Calculated properties

r2SCAN predicts that an As vacancy near the Al2O3/Ga-terminated GaAs(001) interface (1.7 Å below interface 1 on the GaAs side, top Al2O3/cation-terminated GaAs(001) interface) (remark: one site in one model; one charge is only metastable; the defect moves or rebonds away from this site; includes a wider rearrangement of the stack; the same calculation in HSE06 missed its lab check) has a thermodynamic charge-state transition energy (+3/+2) from the valence band top of GaAs of -0.79 eV and a thermodynamic charge-state transition energy (-1/-2) from the valence band top of GaAs of 1.05 eV.